formula; symmetry; case; functional; result; observed
Ga3Al; Pm-3m; -; r²SCAN; "density ρ 5.72 g/cc; energy relative to competing phases 130 meV/atom; crystal binding energy relative to isolated atoms 2.90 eV per atom; total DOS at the Fermi energy 0.37 per eV per atom"; -
NaCl-type SnSe; -; -; r2SCAN+rVV10; "density ρ 6.13 g/cc; crystal binding energy relative to isolated atoms 3.52 eV per atom; total DOS at the Fermi energy 0.013 per eV per atom"; "SnSe (Pnma): cohesive energy = 619 kJ/mol (heats of formation); SnSe (orthorhombic, Pnma): density = 6.18 g/cm³"
La3BiO3Se3; R-3m, rhombohedral; -; r2SCAN+rVV10; "density ρ 6.65 g/cc; energy relative to competing phases 11 meV/atom; crystal binding energy relative to isolated atoms 5.85 eV per atom"; -
CsMo2O6; R3m, rhombohedral; no spin; r2SCAN+rVV10; "density ρ 5.13 g/cc; crystal binding energy relative to isolated atoms 5.53 eV per atom; total DOS at the Fermi energy 0.927 per eV per atom"; -
Hf3NbRe3Os; P4mm, tetragonal; -; r2SCAN+rVV10; "density ρ 16.95 g/cc; energy relative to competing phases 15 meV/atom; crystal binding energy relative to isolated atoms 7.90 eV per atom; total DOS at the Fermi energy 0.54 per eV per atom"; -
Hg3CdO4; P-43m, cubic; -; HSEsol; density ρ 9.64 g/cc; -
NiPtP4; P21/c, monoclinic; -; r2SCAN+rVV10; "density ρ 7.20 g/cc; energy relative to competing phases 24 meV/atom; crystal binding energy relative to isolated atoms 4.80 eV per atom"; -
TiOsP; P-62m, hexagonal; -; r2SCAN+rVV10; "density ρ 10.84 g/cc; energy relative to competing phases 18 meV/atom; crystal binding energy relative to isolated atoms 6.61 eV per atom; total DOS at the Fermi energy 0.80 per eV per atom"; -
Ti3Nb3W2O16; C2; -; r2SCAN+rVV10; "density ρ 6.52 g/cc; energy relative to competing phases 82 meV/atom; crystal binding energy relative to isolated atoms 6.84 eV per atom; total DOS at the Fermi energy 0.20 per eV per atom"; -
CsRbHf6O13; Cm, monoclinic; -; r²SCAN; "density ρ 7.52 g/cc; energy relative to competing phases 9 meV/atom; crystal binding energy relative to isolated atoms 7.13 eV per atom"; -
Zn2SnN3; Cmc21; -; r2SCAN+rVV10; "density ρ 6.33 g/cc; energy relative to competing phases 186 meV/atom; crystal binding energy relative to isolated atoms 3.45 eV per atom; total DOS at the Fermi energy 0.43 per eV per atom"; -
KNaGdScS4; P2/m, monoclinic; -; r²SCAN; "density ρ 3.52 g/cc; energy relative to competing phases 27 meV/atom; crystal binding energy relative to isolated atoms 4.77 eV per atom"; -
TaSe3; P21/m; -; optB86b-vdW; "density ρ 7.87 g/cc; energy relative to competing phases 30 meV/atom; total DOS at the Fermi energy 0.25 per eV per atom"; -
CsCu3O2; P-3m1, trigonal; -; r2SCAN+U; "density ρ 4.71 g/cc; energy relative to competing phases -25 meV/atom"; -
Mo(PO4)N; P4/n; -; r2SCAN+rVV10; "density ρ 4.08 g/cc; energy relative to competing phases 47 meV/atom; crystal binding energy relative to isolated atoms 5.54 eV per atom"; -
Tl2PdSe2; Cmc21, orthorhombic; -; vdW-DF3-opt2; "density ρ 8.38 g/cc; energy relative to competing phases 25 meV/atom"; -